Within PBE, BrNTi2 (P-6m2) is found to have a density of states within about 0.2 eV of the Fermi level of 0.637 states/eV per atom and a mean Fermi velocity of 2.524 10⁵ m/s.